{"compound": "Sc6BiO12 (scandium bismuth oxide)", "space_group": "R-3", "system": "(10-11)-oriented surface, 11.9 Å film", "method": "DFT-HSE06", "theoretical band gap [eV]": 0.00}
{"compound": "NaBaBO3", "space_group": "C2/m", "method": "B1WC", "theoretical band gap [eV]": 5.33}